DFT results

According to r2SCAN meta-GGA, monoclinic Na<sub>5</sub>InS<sub>4</sub> [P2<sub>1</sub>/m, monoclinic] has a rms displacement along one axis at 298 K (Na) of 0.165 Å, a rms displacement along one axis at 298 K (In) of 0.121 Å and a rms displacement along one axis at 298 K (S) of 0.131 Å.

At the HSE06 + spin-orbit coupling level, negative charge carriers (e⁻) in orthorhombic NbO<sub>2</sub>I [Pnma, orthorhombic] shows a Seebeck coefficient at 900 K (doping 1e+18 per cm³) of -702 μV/K, a Seebeck coefficient at 900 K (doping 1e+19 per cm³) of -505 μV/K, a Seebeck coefficient at 900 K (doping 1e+20 per cm³) of -315 μV/K and a Seebeck coefficient at 900 K (doping 1e+21 per cm³) of -162 μV/K.

At the r2SCAN meta-GGA level, B20 RuGe [P2<sub>1</sub>3, cubic] shows an energy of formation of -0.26 eV/atom.

According to r2SCAN meta-GGA, orthorhombic MgB<sub>2</sub>C<sub>2</sub> [Cmce, orthorhombic] (at 600 K) has a frequency below which heat is carried (50%) of 543 cm-1 and a frequency below which heat is carried (90%) of 916 cm-1.

At the r2SCAN meta-GGA level, rhombohedral NaCrSeS [R3m, rhombohedral] shows a rms displacement along one axis at 298 K (Na) of 0.123 Å, a rms displacement along one axis at 298 K (Cr) of 0.078 Å, a rms displacement along one axis at 298 K (Se) of 0.083 Å and a rms displacement along one axis at 298 K (S) of 0.084 Å.

According to r2SCAN meta-GGA, orthorhombic MgP<sub>2</sub> [Pna2<sub>1</sub>, orthorhombic] (at 600 K) has a frequency below which heat is carried in 100 nm grains (50%) of 74 cm-1 and a frequency below which heat is carried in 100 nm grains (90%) of 189 cm-1.

At the r2SCAN meta-GGA level, monoclinic Cu<sub>2</sub>ZnSiSe<sub>2</sub>S<sub>2</sub> [C2, monoclinic] shows a powder d of 8.00 pm/V, a largest d with pump and harmonic polarised alike of 10.9 pm/V and a Miller ratio of 0.030 pm/V.

According to r²SCAN+rVV10, hexagonal LaAu<sub>3</sub>(CN)<sub>6</sub>·3H<sub>2</sub>O [P6<sub>3</sub>/mcm, hexagonal] has a vibrational free energy (50 K) of 138 meV/atom, a vibrational free energy (100 K) of 135 meV/atom, a vibrational free energy (200 K) of 123 meV/atom, a vibrational free energy (298 K) of 104 meV/atom, a vibrational free energy (600 K) of 13 meV/atom and a vibrational free energy (1000 K) of -154 meV/atom.

According to HSE06 + spin-orbit coupling, negative charge carriers (e⁻) in orthorhombic Ag<sub>2</sub>CdGeTe<sub>2</sub>Se<sub>2</sub> [Fmm2, orthorhombic] has a Seebeck coefficient at 600 K (doping 1e+18 per cm³) of -271 μV/K, a Seebeck coefficient at 600 K (doping 1e+19 per cm³) of -128 μV/K and a Seebeck coefficient at 600 K (doping 1e+20 per cm³) of -77 μV/K.

According to r²SCAN+U, orthorhombic CoVO<sub>4</sub> [Cmcm, orthorhombic] (at 600 K) has a cubic forces at classical thermal displacements percent of harmonic of 19, a four phonon percent of heat carrying phonons scattering of 5 and a tunnelling percent of conductivity of 3.

According to r2SCAN meta-GGA, La3ONS2 [C2/m] (at 300 K) has a median speed (heat carriers along the worst direction) of 1.6 km/s and a median lifetime (heat carriers along the worst direction) of 22 ps.

At the HSE06 + spin-orbit coupling level, negative charge carriers (e⁻) in tetragonal In<sub>2</sub>GeSe [I-42d, tetragonal] shows a Seebeck coefficient at 600 K (doping 1e+18 per cm³) of -186 μV/K and a Seebeck coefficient at 600 K (doping 1e+19 per cm³) of -71 μV/K.